{"formula": "trigonal CdGa₂HfO₆", "sg": "P-3m1", "xc": "GAM", "remark": "doubtful", "hole mass (harmonic mean over directions) [m_e]": 2.356}
{"formula": "orthorhombic Zn₃TeSe₂", "sg": "I2₁2₁2₁", "xc": "DFT-PBEsol", "remark": "doubtful", "hole mass (harmonic mean over directions) [m_e]": 0.336}
{"formula": "monoclinic W₂Mo₃S₅Se₅", "sg": "Cm", "xc": "rVV10", "hole mass (harmonic mean over directions) [m_e]": 0.841}
{"formula": "BaSiSe3", "sg": "C2/m", "xc": "DFT-r2SCAN", "remark": "doubtful", "hole mass (harmonic mean over directions) [m_e]": 1.115}
{"formula": "Ag2In2GeO6", "sg": "C2/m", "xc": "mBEEF", "hole mass (harmonic mean over directions) [m_e]": 1.794}
{"formula": "Pb2GeBr6", "sg": "P-31m", "case": "sheet, 1 layer", "xc": "DFT (LDA)", "hole mass (harmonic mean over directions) [m_e]": 4.244}
{"formula": "CaZnAsH", "sg": "R-3m", "xc": "DFT (LDA)", "hole mass (harmonic mean over directions) [m_e]": 0.249}
{"formula": "monoclinic HgZn₂SSe₂", "sg": "Cm", "xc": "DFT-r2SCAN", "hole mass (harmonic mean over directions) [m_e]": 0.247}
{"formula": "monoclinic Hf₂TeS₃Cl₄", "sg": "Cm", "xc": "r2SCAN+D3(BJ)", "hole mass (harmonic mean over directions) [m_e]": 1.694, "median energy of the optical transitions [eV]": 6.168, "energy of mixing from HfS2Cl2 and HfTe2Cl2 in the C2/m structure [meV/atom]": -9.207}
{"formula": "In4SeS3", "sg": "P1", "xc": "DFT (LDA)", "hole mass (harmonic mean over directions) [m_e]": 0.336}
{"formula": "Bi5SbS4Te5", "sg": "Cm", "case": "sheet, 1 layer", "xc": "rVV10", "hole mass (harmonic mean over directions) [m_e]": 0.475}
{"formula": "orthorhombic KTl₂Br₃", "sg": "Immm", "xc": "DFT (LDA)", "hole mass (harmonic mean over directions) [m_e]": 0.689}
{"formula": "monoclinic Cu₆V₂S₄Te₃Se", "sg": "Cm", "xc": "DFT-PBEsol", "hole mass (harmonic mean over directions) [m_e]": 0.438, "energy of mixing from Cu3VS2Te2 and Cu3VS2Se2 in the Cmm2 structure [meV/atom]": 0.126}
{"formula": "trigonal Na₂ThP₂", "sg": "P-3m1", "xc": "r2SCAN-L", "remark": "doubtful", "hole mass (harmonic mean over directions) [m_e]": 1.242}
{"formula": "monoclinic BiInSb₂Se₆", "sg": "Cm", "case": "nanosheet, N = 2 layers", "xc": "r2SCAN+D4", "remark": "doubtful", "hole mass (harmonic mean over directions) [m_e]": 0.868}
{"formula": "rhombohedral SiBiTe₃", "sg": "R-3", "case": "nanosheet, N = 2 layers", "xc": "r2SCAN+D3(BJ)", "hole mass (harmonic mean over directions) [m_e]": 0.646}